compound & symmetry & system & functional & remark & substitution energy [eV] \\
\hline
In₇NP₆ & Cm, #8 & Sn atom occupying a P lattice site (site 3 of 3), 1 in 12 & MS-PBEl & doubtful: it includes the strain energy of another functional's geometry & 1.60 \\
MgFeAlO₄ & Imma, #74 & N atom occupying an O lattice site (next to 2 Al, 1 Fe and 1 Mg), 1 in 16 & r²SCAN & - & 5.01 \\
Sn2GeSi5 & P3m1 & Sb substituting for Ge (site 2 of 2), 1 in 6 & PET-OMat-S (machine-learned potential) & - & 0.58 \\
Sc2CdSnO6 & R3 & Ti substituting for Sc (site 2 of 2), 1 in 8 & PBEsol & - & 2.11 \\
Ca₂AuAg & Fm-3m, #225 & Cu atom occupying an Au lattice site, 1 in 8 & PET-MAD-S 1.6 (machine-learned potential) & - & 1.65 \\
NbW2S3Se3 & P3m1 & V substituting for Nb, 1 in 4 & HSE06+D3(BJ) & - & -0.07 \\
Co2HfSi2 & I4/mmm & Sb substituting for Si, 1 in 10 & r2SCAN+SOC & doubtful: it includes the strain energy of another functional's geometry & 2.50 \\
Y₂CdGe₂ & P4/mbm, #127 & Au atom occupying a Cd lattice site, 1 in 6 & MACE-MPA-0 (machine-learned potential) & doubtful: this method may have relaxed the cell to another structure than the given one & -0.37 \\
CdZn₅Se₃Te₃ & Cm, #8 & Li atom occupying a Zn lattice site (site 3 of 5), 1 in 15 & LDA & doubtful: it includes the strain energy of another functional's geometry & -0.53 \\
tantalum disilicide (TaSi₂) & P3₂12, #153 & Pd atom occupying a Si lattice site, 1 in 18 & r²SCAN & - & 0.87 \\
FeAl₃Si₂ & I4cm, #108 & Mn atom occupying a Fe lattice site, 1 in 4 & MS1 & - & 0.37 \\
ordered Cd₀.₂₅Hg₀.₇₅Se & I-42m, #121 & Zn atom occupying a Cd lattice site, 1 in 4 & r²SCAN & - & -0.08 \\